DFT (r2SCAN) predicts that YZnAsO in R3̄m has a density of 5.85 g/cm³, an energy above competing phases of 10 meV/atom and a cohesive energy of 4.85 eV/atom.
DFT (r2SCAN) predicts that sodium zinc pyrophosphate in P4₂/mnm has a density of 3.11 g/cm³ and a cohesive energy of 4.86 eV/atom.